Compound  Space group  System  Theory  Remark  Result
cubic In2O3  -  Au_In, In site with 6 O ligands, mean bond length 2.19 Å, net spin moment 1 μB when the charge is +1 and 0 μB when it is 0, metastable geometry at charge +1  DD-r²SCAN  one charge is never the lowest (negative U); the host also self-traps holes; such values missed their lab check  vertical emission energy if radiative (hole capture at charge 0) 0.59 eV; vertical photoionization energy (hole release from charge +1) 2.60 eV
fluorinated wurtzite ZnO(10-10) with 11.9 F per nm²  -  etch step HF(g) → F (on 3 Zn) + H (on 1 O), with the surface's O-Zn parted (HF splitting its H-F bond, starting over Zn and O), 1.34 nm² surface cell  r²SCAN+rVV10  not checked against measurements; a higher saddle may lie on the way; a lower path may exist; the saddle covers only a later part of the step; the saddle covers only part of the step; the surface is metastable, as it has a lower form  reverse barrier 0.26 eV
Ti  P63/mmc, No. 194  Ti-site Co at the energy barrier top for 1/3[-12-10] shear on (10-10)  RPBE on r²SCAN geometries  not checked against measurements; a lower structure may be missing; this method finds another magnetic state  segregation energy (on the site nearest the fault plane, negative if bound) -0.045 eV; segregation energy (on the lowest site near the fault, negative if bound) -0.521 eV
gas-phase protolysis NiCp(NO) + HCOOH → Ni(HCOO)(NO) + CpH  -  -  r²SCAN-D4//ωB97X-D3(BJ)  the same calculation in ωB97M-V missed its lab check on activation energies; the saddle lies below the separated products; spin-contaminated; part of the path wasn't followed, so the barrier may be higher  activation enthalpy at 298 K (from separated reactants, singlet path) 81.0 kJ/mol
α-Al2O3  -  Pt_Al, total spin moment of 0 μB in the +1 charge state and 1 μB in the 0 charge state  HISS  such values missed their lab check  emission width at 0 K (electron capture at charge +1) 0.87 eV; emission width at 0 K (hole capture at charge 0) 0.80 eV
amorphous In-Ga-Zn-O (In:Ga:Zn = 2:3:1)  -  O atom (bonded to 1 In, 2 Ga and 1 Zn; 3.05 Å from the defect) at an O vacancy holding one H (charge -1; as H on metal; the missing O was bonded to 1 In, 1 Ga and 2 Zn; nearest metals Zn at 1.8 Å, Zn at 1.9 Å, Ga at 2.1 Å, In at 2.4 Å and In at 3.4 Å)  LAK on r²SCAN geometries  such values missed their lab check; a learned potential made the glass; metals trap two of the electrons, and in HSE06 such forms are almost never as stable as charge +1  quadrupole coupling C_Q of ¹⁷O 4.13 MHz
amorphous SiO2 with 4.1 OH per nm²  -  gain peak (mostly the antisymmetric deformation of CH3 bonded to O) in the infrared difference spectrum (after less before, reacting groups only, field normal to the surface, 20 cm-1 line width) of the step O-H* + SiMe3(OMe) → O-SiMe2(OMe)* + CH4, 1.5 nm² cell  r²SCAN+rVV10  not checked against measurements; one small patch, and a learned potential made the glass; the product may have lower forms  infrared intensity gained (per cell, as that of one line of the same height) 4.5 km/mol
pre-reaction complex of the gas-phase protolysis SiBr2(OH)2 + H2O → SiBr(OH)3 + HBr  -  S = 0  PW6B95-D3(BJ)//ωB97X-D3(BJ)  not checked against measurements  enthalpy at 298 K relative to the separated reactants -28.9 kJ/mol
(-111) facet of monoclinic HfO2 hydroxylated to 2.3 terminal and 2.3 bridging OH sites per nm²  -  band of the O-H stretch of hydrogen-bonded OH bonded to two Hf (one mode per cell) at the reacting site before the step O-H* + O-Hf(OH)3* → (O)2Hf(OH)2* + H2O (earlier: HfCl4 binds at O-H and loses Cl as HCl, then H2O replaces the grafted group's Cl with OH, releasing HCl (three times)), cell area 1.3 nm²  r²SCAN+rVV10  such values missed their lab check in r2SCAN+rVV10  harmonic wavenumber 3051 cm-1; harmonic wavenumber with D in place of H 2226 cm-1
one Na atom on free-standing pristine monolayer WSe2 in the 1H phase, under 4% biaxial tension  -  -  HSE06+rVV10 on r²SCAN+rVV10 geometries  the same calculation in r2SCAN+rVV10 missed its lab check  binding energy (at its deepest site, against the free atom, positive if bound) 1.39 eV; energy relative to the free atom (at the transition state for passing through) 2.39 eV
HfSiO4  I41/amd, No. 141  nearest-neighbor F_O–P_Si pair, charge +1, spin 1/2, about Cs symmetry, nucleus: O with 1 Si at 1.65 Å and 2 Hf at 2.16 to 2.24 Å, 2.57 Å from the atom with the most spin  r²SCAN on HSE06 geometries  this charge is never the stable one  quadrupole coupling eQVzz/h of ¹⁷O 2.93 MHz; net spin on the atom (in its Voronoi cell) 0.067 electrons
O interstitial close to the Si(110)/SiO2 interface  -  site in a-SiO2 at 4.8 Å from interface no. 1, coordinated by 2 Si in the 0 state and by 2 Si in the -2 state  HSE06  one site in one model; a metastable level; the defect moves or rebonds away from this site; its depth differs with its charge; this method missed its lab check; includes rebonding  mass-weighted displacement ΔQ between the charge states (0/-1) 21.1 amu^½ Å
amorphous ternary oxide containing indium and gallium in a mole ratio of 2 to 1  -  O atom (bonded to 3 In and 1 Ga; 3.14 Å from the defect) at interstitial H (charge +1; as a hydroxyl; nearest metals In at 2.4 Å, In at 2.4 Å, In at 2.7 Å, Ga at 2.7 Å and Ga at 2.9 Å)  r2SCAN  such values missed their lab check; a learned potential made the glass  quadrupole coupling C_Q of ¹⁷O -1.98 MHz; field-gradient asymmetry η 0.72
the reaction Ir(C2H4)2(acac)* → Ir(CH3C(O)CC(CH3)O)(C2H4)2* + H* on Ir(211) precovered with 2.2 Si per nm²  -  1.82 nm² cell, acac: acetylacetonate  r²SCAN+rVV10//rev-vdW-DF2  the same calculation in rev-vdW-DF2 missed its lab check on clean surfaces' barriers  energy of the transition state relative to the gas-phase reactant -3.79 eV
amorphous ternary oxide containing gallium and zinc in a mole ratio of 1 to 1  -  Zn atom (bonded to 4 O; 3.78 Å from the defect) at interstitial H (charge -1; as H on metal; nearest metals Zn at 1.7 Å, Zn at 1.8 Å, Ga at 3.0 Å, Ga at 3.1 Å and Ga at 3.1 Å)  r2SCAN  not checked against measurements; a learned potential made the glass; usually not the lowest form at this charge; without the cell's charged background, about 0.2 eV higher per unit of positive charge; with the core hole its sign may differ  initial-state Zn 1s binding-energy shift (relative to its element's mean in the defect-free film) -0.12 eV; initial-state Zn 1s binding-energy shift (relative to the same atom without the defect) -0.03 eV
bare β-Si3N4(0001)  -  etch step PF3(g) → F (on 1 Si) + PF2 (on 1 N and 1 Si) (PF3 breaking its P-F bond), 1.50 nm² cell  rev-vdW-DF2//r²SCAN+rVV10  not checked against measurements; a barrierless path may exist; the path starts from an adduct; the saddle covers only a later part of the step; the surface is metastable, as it has a lower form  activation barrier (from the adsorbed state) 0.06 eV; transition-state energy (relative to the separated reactants) -1.41 eV